| Compound | Space group | System | Method | Result |
|---|---|---|---|---|
| ordered PtS1.6Se0.4 | P-3m1 | uniaxial strain ε = +2% along [1-100] | HSE06+D3 | theoretical bandgap energy 0.93 eV |
| Sn2InCo4Sb | I4/mmm | - | HSE06 | wavenumber of the lowest-lying optical phonon at the Brillouin zone centre (negative if imaginary) -88.12 cm-1 |